First-principles data

La2Rh3IrSi4 [Ibam], substrate: Si(001)
functional: r2SCAN
strain at the best simple match to Si(001): 6.6 %
smallest cell that fits Si(001) within 2%: 133 Å²